DFT results

At the r2SCAN+rVV10 level, the reaction YH3* → Y vacancy + YH3(g) at a top Y atom (originally bonded to 3 O and 3 F) on fluorinated bixbyite Y₂O₃(111) with 3.1 F/nm² (A = 1.94 nm² per surface cell) (remark: not checked against measurements) shows an etch product desorption energy of 8.77 eV.

According to r2SCAN+rVV10, the reaction Zr(CH3CN)2* + 4 F* → ZrF4(CH3CN)2(g) at the added Zr atom (originally bonded to 6 F) on (100) surface of β-ZrF₄ with one ZrF₄ unit added (A = 1.54 nm² per surface cell) (remark: not checked against measurements) has an etch product desorption energy of 3.48 eV.